Within HISS, an O vacancy with added S near the interface of Si4O5N2 on Si(001) (0.3 Å into the amorphous Si4O5N2 from interface 1) (remark: one site in one model; not checked against measurements) is found to have a passivation reaction energy (negative if exothermic) exchanging atoms with orthorhombic S8 (Fermi level at mid-gap of Si) of -1.26 eV and a passivation energy using H2S, liberating H2, negative when exothermic, with EF at gap centre of Si of -0.76 eV.